First-principles data

We ran r²SCAN-D4//rev-vdW-DF2 on solid Fe(C7H6N)(C5H5) (C7H6N has SMILES N#CC[c-]1cccc1) (molecular crystal, space group P21/c, 4 formula units per primitive cell) (remark: the same calculation in rev-vdW-DF2 missed its lab check on differences between like compounds; melting and decomposition are ignored; this method overstates metal-organics' vapor pressures, on average over tenfold) and found that its log10 vapour pressure (Pa) at 25 °C is -0.1, its log10 vapour pressure (Pa) at 50 °C is 1.1, its log10 vapour pressure (Pa) at 100 °C is 3.1, its log10 vapour pressure (Pa) at 150 °C is 4.6 and its sublimation temperature at 1 Torr vapor pressure is 347 K.
When the band of the O-H stretch of hydrogen-bonded OH bonded to Si (the higher in wavenumber of 2 such; one mode per cell) at the reacting site before the step Sn-O-H* + HfCl4 → Sn-O-HfCl3* + HCl (earlier: SnCl4 binds at O-H and loses Cl as HCl, then H2O replaces the grafted group's Cl with OH, releasing HCl (three times)) on Q³ α-cristobalite SiO₂(101) surface (4.9 SiOH nm⁻²) (1.6 nm² surface cell) is calculated with DFT (PBEsol) (remark: such values missed their lab check in r2SCAN+rVV10), the band position (harmonic approximation) is 3196 cm^-1.
When GaSb in F4̄3m ((111) biaxial tension, equal in-plane strains, zero out-of-plane normal stress) is calculated with r2SCAN meta-GGA, the dilatation (V − V0)/V0 at ε_biaxial = 24% is 40.7 % and the dilatation (V − V0)/V0 at ε_biaxial = 26% is 44.3 %.
We ran r²SCAN+rVV10 on an O dangling bond (backed by one Si) with added H near the interface of amorphous SiO2 on monolayer MoS2 (at a depth of 1.5 Å in amorphous SiO₂ from interface 1) (remark: one site in one model; a lower structure may be missing; the same calculation in HSE06 missed its lab check) and found that its binding energy (positive if bound) relative to a free H atom, Fermi level at the VBM of monolayer MoS₂ is 5.13 eV, its Eb relative to an isolated H atom (positive if bound), EF at midgap of monolayer MoS₂ is 4.26 eV and its H binding energy vs. the free atom, positive when bound, EF at the 1L-MoS₂ CBM is 3.40 eV.